Calculated properties

* dissociation of adsorbed CH3CHC into adsorbed CH2CHC and H on Ir(211): harmonic transition-state theory on optB88-vdW//rev-vdW-DF2 (remark: the same calculation in rev-vdW-DF2 missed its lab check on barriers) log10 of the rate constant of the forward reaction in s⁻¹ at 200 °C 7.4, log10 of the rate constant of the forward reaction in s⁻¹ at 300 °C 8.3, log10 of the rate constant of the forward reaction in s⁻¹ at 400 °C 8.9, log10 of the reverse rate coefficient in s⁻¹ per surface site at 300 °C, for unit coverages of the reacting species 4.0
* zinc-blende aluminum arsenide in No. 216, Mo-for-Al substitution (Mo_Al), charge state +1, 2 unpaired electrons, free-carrier scattering neglected, defect concentration 1 × 10²⁰ cm⁻³: r2SCAN + T-matrix and Boltzmann transport (remark: this method missed its lab check on dopants that give free carriers; the defect's scattering is probably a little low; leaves out scattering by the defect's spin or reorientation) average phonon-defect scattering rate at 0.5 THz 0.023 ns⁻¹, average phonon-defect scattering rate at 1 THz 0.44 ns⁻¹, average phonon-defect scattering rate at 1.5 THz 3.4 ns⁻¹, average phonon-defect scattering rate at 2 THz 34 ns⁻¹, average phonon-defect scattering rate at 3 THz 59 ns⁻¹, average phonon-defect scattering rate at 4 THz 49 ns⁻¹
* germanium-I, substitutional Se (Se_Ge), net spin moment: 0 μB for charge +2, 1 μB for charge +1: r2SCAN (remark: such values missed their lab check) emission bandwidth at 0 K for electron capture by a center of charge +2 0.04 eV
* one O2 molecule on free-standing pristine hexagonal bilayer SiO2, in its physisorption well: HSE06-D3(BJ) on r2SCAN+rVV10 geometries total spin magnetic moment 2 μ_B, calculated occupied–unoccupied gap at the Brillouin-zone centre (84-atom periodic sheet) 5.24 eV